## MoPd7 (space group P-6m2)
PBEsol results
computed Eg: 0.00 eV